1. SnMoS4 in P-6m2, neutral sulfur monovacancy (V_S) (next to 3 Mo), simulation box of 24 atoms: rev-vdW-DF2 mean outward shift of the defect site's first shell of neighbours 0.026 Å, largest shift of a host atom 0.123 Å